Computed values

In2Al5As4Bi3 (space group R3m), -1.6% uniaxial strain along [1-100]; DFT-PBEsol; lowest optical phonon at the zone centre (negative if imaginary): 15.17 cm⁻¹
TaCu3 (space group I4/mmm), on the lattice of TaNi3; MACE-MPA-0 (machine-learned potential); lowest optical phonon at the zone centre (negative if imaginary): 116.3 cm⁻¹